DFT results

Formula & Symmetry & Case & Functional & Remark & Result \\
\hline
SrNi4O8 & R-3m & Pd substituting for Ni (site 1 of 2), 1 in 8 & HSE & - & theoretical largest energy gap near the Fermi level 1.615 eV; theoretical energy of the lowest unoccupied state relative to the highest occupied state 1.615 eV; total spin moment per cell 4 μ_B; largest atomic spin magnetic moment 0.880 μ_B \\
TiTaGe & I4/mmm & - & PET-OMat-S (machine-learned potential) & - & second-order elastic constant C$_{44}$ 29.21 GPa; Poisson's ratio (Voigt–Reuss–Hill average) 0.390 \\
Nb$_{10}$Si$_{6}$C & P$\bar{3}$1m & - & rMS-RPBEl & - & density of states within about 0.4 eV of the Fermi energy 0.460 states/eV per atom \\
CdSn7O8 & Pmm2 & sheet, 1 layer & rVV10 & doubtful & ionization potential 5.32 eV \\
MoRh$_{2}$Al & P4/mmm & (110) surface plane, d$_{slab}$ = 9.9 Å & HSE & - & density of states within about 0.2 eV of the Fermi energy 0.508 states/eV per atom \\
La2PAs & P4/mmm & (110) surface, 9.1 Å film & HSE & doubtful: this k-mesh is coarse for a metal & ionization potential 3.92 eV \\
Ti$_{6}$CO$_{2}$ & Pnnm & (001) surface plane, d$_{slab}$ = 17.8 Å & GGA-PBEsol & - & E$_{surf}$ 2.12 J/m2 \\
MgCo & Fd$\bar{3}$m & - & TM & - & density of states within about 0.4 eV of the Fermi energy 0.963 states/eV per atom; spin polarization ratio near the Fermi energy -51.55 %; largest atomic spin magnetic moment 1.732 μ_B \\
AuAgF$_{6}$ & P312 & copper on the silver site (Cu$_\text{Ag}$), 1 out of 6 & r2SCAN+D3(BJ)-ATM & - & theoretical largest energy gap near the Fermi level 0.387 eV; theoretical energy of the lowest unoccupied state relative to the highest occupied state 0.387 eV \\
Cu$_{2}$ZrSTe$_{2}$ & P$\bar{1}$ & neutral vacant tellurium site (Vac$_\text{Te}$) (4-fold site), 24-site supercell & r²SCAN & - & total spin moment per cell 2 μ_B; largest atomic spin magnetic moment 0.591 μ_B \\
YRu$_{2}$CP & C2/c & lanthanum on the yttrium site (La$_\text{Y}$), 1 out of 6 & r²SCAN & - & substitutional energy 0.45 eV \\
Ge$_{7}$S$_{2}$Se$_{2}$Te$_{3}$ & Cm & tin on the germanium site (Sn$_\text{Ge}$) (site 6 of 7), 1 out of 28 & HSE & - & theoretical largest energy gap near the Fermi level 0.595 eV; theoretical energy of the lowest unoccupied state relative to the highest occupied state 0.595 eV \\